First-principles data

Crystal  System  Functional  Smallest Nb–F separation [Å]  Interatomic distance d(Nb-O) [Å]
gaseous NbF5(OMe2)⁺  doublet, in loosely held pieces, cation of: (dimethyl ether)pentafluoroniobium  ωB97X-D3(BJ)  1.818  4.574